Simulation summary

compound & system & functional & remark & activation barrier (from the adsorbed state) [eV] & transition-state energy (relative to the separated reactants) [eV] & reverse barrier (from the adsorbed products) [eV] \\
\hline
Ge(111), with one H on each top Ge atom & etch step (*Ge)GeH2F + HF(g) + H2O(g) → *GeH + GeH2F2(g) + H2O(g) (HF breaking the last Ge-Ge back bond, with H2O as the proton's relay), 1.25 nm² cell & HSE06-D3(BJ)//r2SCAN+rVV10 & r2SCAN+rVV10 missed its lab check on barriers; a higher saddle may lie on the way; the saddle covers only part of the step & 1.59 & 0.68 & 1.09 \\